First-principles data

compound  system  theory  remark  mean electrostatic potential at the atomic positions in layer 5 referenced to that in layer 4 (bottom layer counted first) [mV]  interlayer electron transfer from layer 4 up to layer 5 [×10¹² cm⁻²]  mean electrostatic potential at the atomic positions in layer 6 referenced to that in layer 5 (bottom layer counted first) [mV]  interlayer electron transfer from layer 5 up to layer 6 [×10¹² cm⁻²]
6-layer MoS$_2$ (stacking AbA/CaC/AbA/CaC/AbA/BcB)  sites lettered from the bottom, anions in capitals  r2SCAN+rVV10  not checked against measurements  -55.6  1.78  -62.3  1.77